Simulation summary

formula & case & lab value & functional & ionisation energy [eV] \\
\hline
wurtzite CdTe (10-10) & d$_{slab}$ = 4.0 Å & CdTe (F-43m): ionisation energy 5.8 eV & LDA & 5.54 \\